Calculated properties

CaSc2TiO6 in R-3
functional: HSE06
bulk modulus B: 113 GPa

Zr3Cu2 in I4/mmm
functional: HSE12s+SOC
calculated band gap: 0.00 eV

LuWO4 in P2/c, (010)-plane biaxial strain: +0.8%
functional: LDA
density of electronic states g(E) within roughly 0.4 eV on either side of the Fermi level: 0.460 states/eV per atom

Rb2MgC2O6 in R-3m
functional: PBEsol
mean atomic volume: 13.0 A^3/atom

BaLuO2Cl in P4mm
functional: BLYP
conduction-band effective mass: 0.42 m_e

AgSbSe in Pmn21
functional: rev-vdW-DF2
mean atomic volume: 25.1 A^3/atom

SbSBr (antimony sulfobromide) in C2/m
functional: r2SCAN+D3(BJ)
wavenumber of the lowest-lying optical phonon at the Brillouin zone centre (negative if imaginary): 30.43 1/cm

ScNaTe2 in R3m
functional: HSE06
mass per unit volume: 4.182 g/cm3
mean nearest-neighbour distance: 2.953 Å
length of lattice vector a: 4.243 Å
lattice constant c: 24.68 Å
avg. NN distance at the Na site (5 neighbors): 3.209 Å

Al5P2As3 in I-4m2, +2% biaxial strain parallel to (110), zero out-of-plane strain
functional: PET-MAD-S 1.6 (machine-learned potential)
E(ε) − E(0): 8.660 meV per atom
average in-plane stress (tensile positive): 3.031 GPa

Ba3GeS5 in P-43m
functional: MACE-MPA-0 (machine-learned potential)
formation enthalpy: -1.52 eV/atom

Mo3Ag2Cu3 in Amm2
functional: PBEsol
mean atomic volume: 14.5 A^3/atom

Ba2CaPbTe4 in P2/m
functional: optPBE-vdW
calculated lowest direct band-gap energy E_dir: 1.926 eV